Crystal & Case & Functional & Remark & Quadrupole coupling C_Q of ¹⁷O [MHz] & Field-gradient asymmetry η \\
\hline
amorphous InGaZnO$_4$ cooled from the melt at 270 K/ps & O atom (bonded to 1 In, 1 Ga and 1 Zn at 1.91 to 2.05 Å), melt-quench model no. 8, without defects & DFT-r2SCAN & such values missed their lab check; a learned potential made the glass & 4.96 & 0.89 \\